Within r²SCAN on HSE06 geometries, a Ge substitutional on Al (Ge<sub>Al</sub>) in wurtzite aluminum nitride (space group P6<sub>3</sub>mc) (charge 0, spin 1/2, about Cs symmetry, nucleus: N with 3 Al at 1.86 to 1.90 Å and 1 Ge at 1.99 Å, 1.99 Å from the atom with the most spin, mean of 2 alike) (remark: this charge is never the stable one) is found to have a ¹⁴N nuclear quadrupole coupling constant of 1.45 MHz and a Voronoi atomic spin population ρ of 0.154 electrons. a free-standing (011) film of 8 cation layers cut from polar orthorhombic (Pca21) ZrO2 (polar axis c, bare, faces named by its polarization as cut) was studied in one-shot HSE06 on r²SCAN+rVV10 orbitals and geometries (remark: not checked against measurements; the film left that phase as it relaxed, and what it became depends on the search), where its surface excess energy per unit area relative to the parent crystal, averaged over both sides equals 1.171 J/m² and its energy above the bulk monoclinic (P21/c) polymorph equals 408.0 meV per cation. HfCl4 adsorbed on a full inhibitor layer of trimethoxy(propyl)silane (bound by Si(nPr)(OMe)3 + H* → SiC5H13O2* + CH4O; 2.0 per nm²) on amorphous TiO<sub>2</sub> film surface with an areal OH density of 4.1/nm² (A = 1.46 nm², P = 10 Pa) was studied in transition-state theory on HSE06-D3(BJ)//r²SCAN+rVV10 (remark: not checked against measurements; it binds more strongly between the inhibitors; one patch of a glass that a learned potential made; with estimated vibrations), where its lg θ<sub>eq</sub> for molecular adsorption at 250 °C, with no reactions considered equals -0.9. SiCl<sub>3</sub>N(C(CH<sub>3</sub>)(NCH(CH<sub>3</sub>)<sub>2</sub>))(CH(CH<sub>3</sub>)<sub>2</sub>) adsorbed on the (110) surface of CoSi<sub>2</sub> terminated by both Co and Si was studied in rev-vdW-DF2 (remark: this method missed its lab check; a lower, chelated state may have been missed), where its adsorption energy E<sub>ads</sub> (negative = bound) equals -0.45 eV and its formation energy relative to CH<sub>4</sub>(g), NH<sub>3</sub>(g), SiH<sub>4</sub>(g), HCl(g) and H<sub>2</sub>(g) equals 3.27 eV. gaseous Hf(NHMe)4⁺ (doublet, cation of: tetrakis(methylamido)hafnium) was studied in ωB97X-D3(BJ), where its Hirshfeld charge of the hafnium atom equals 0.78 e, its least positive Hirshfeld charge on one methylamido ligand equals -0.05 e, its most positive Hirshfeld charge on one methylamido ligand equals 0.37 e, its Hirshfeld spin population ρ<sub>spin</sub>(Hf) equals -0.01, its lowest Hirshfeld spin population on one methylamido ligand equals 0.01 and its highest Hirshfeld spin population on one methylamido ligand equals 0.91. Within r²SCAN+rVV10, the reaction Si-O + NH3 → Si-NH2 + H-O of one molecule with one Si-O bond in amorphous SiOₓ with x = 1.75 (modelled as Si40O70) (at one 1.63 Å bond picked for a low transition state, with the attacked Si bonded to 4 O, and the leaving O to 2 Si at an angle of 140° to the bond) (remark: this method missed its lab check on reaction energies; the glass is a bond-switching model) is found to have a free energy change of the reaction at 25 °C with every gaseous species at 1 bar of 0.47 eV, a free energy change of the reaction at 400 °C with every gaseous species at 1 bar of 1.01 eV and a free energy change of the reaction at 900 °C with every gaseous species at 1 bar of 1.68 eV. Within ωB97M-V//ωB97X-D3(BJ), the gas-phase abstraction SiH(N(CH3)2)3 + OH → Si(N(CH3)2)3 + H2O (remark: this method missed its lab check on activation energies) is found to have an enthalpy of activation at 298 K (doublet pathway, from separated reactants) of -14.8 kJ mol⁻¹. Within r2SCAN, an O atom (bonded to 1 In, 1 Ga and 1 Zn; 2.84 Å from the defect) at an O vacancy (charge 0; the missing O was bonded to 3 In and 1 Zn; nearest metals In at 1.7 Å, Zn at 1.7 Å, In at 2.3 Å, In at 2.6 Å and Ga at 3.6 Å) in amorphous-phase InGaZnO<sub>4</sub> (remark: such values missed their lab check; a learned potential made the glass) is found to have a nuclear quadrupole coupling constant C_Q of ¹⁷O of 5.15 MHz and an electric field gradient asymmetry parameter of 0.43.